Simulation summary

A defect pair of substitutional C on the O site and the K interstitial (C_O–K_i) in quartz (silicon dioxide) (P3_221, no. 154) (total spin moment of 2 μB in the +1 charge state and 1 μB in the 0 charge state, with a metastable structure in the 0 charge state) was studied in r²SCAN, where its offset ΔQ of the potential energy curve minima for charge states +1 and 0 equals 2.64 amu^½ Å and its maximum atomic displacement between charge states +1 and 0 equals 0.18 angstrom.

The recoil ejection of H from the surface of fluorinated monoclinic HfO2(001), with 7.6 bridging F per nm², then modified (added HF: 0.9 per nm²) (PKA: H with 1 H–O bond to the surface, depth from topmost atom: 0.04 Å, direction: outward normal, cell: 1.06 nm², temperature: 0 K) was studied in r2SCAN+rVV10 on r2SCAN geometries (remark: not checked against measurements), where its unrelaxed removal energy of neutral H (all atoms fixed) equals 5.44 eV.